When an O atom (bonded to 2 In and 1 Ga; to 2 In, 1 Ga and 1 Zn without the defect; 2.57 Å from the defect) at an O vacancy (charge 0; the missing O was bonded to 2 In, 1 Ga and 1 Zn; nearest metals Ga at 1.6 Å, Zn at 1.7 Å, In at 2.5 Å, In at 3.2 Å and Ga at 3.8 Å) in reduced-density amorphous InGaZnO4 (ρ = 5.24 g cm⁻³) is calculated with LAK on r2SCAN geometries (remark: such values missed their lab check; a learned potential made the glass), the C_Q(¹⁷O) is 3.64 MHz.